At the DFT (PBE) level, a tetragonal SnPb2Ge3(100) slab (I-4m2) (4.5 Å thick film) shows a valence band maximum below the vacuum level of 4.35 eV.
According to HSE06 hybrid DFT, an orthorhombic ScAlN2(010) slab (Pna2_1) (3.4 Å thick film) has a valence band maximum below the vacuum level of 4.95 eV.